Calculated properties

ZnMn2O6 [P-31m, no. 162] by PBEsol => bulk modulus 163 GPa
Cu3PtSr2Ge4 [C222, no. 21], substitutional aluminum on the germanium site (Al_Ge) (site 3 of 3), 1 out of 12 by r2SCAN => electronic density of states near the Fermi level (within about 0.4 eV) 0.404 states/eV per atom
Mn5Ti6ZrSc4P8 [Cmm2, no. 35] by PBEsol => net spin moment 0.27 μB per atom
CrMo, (010) surface slab, roughly 11 Å in thickness, corresponding to a {110} face of the cubic parent by rSCAN => vacuum work function 4.70 eV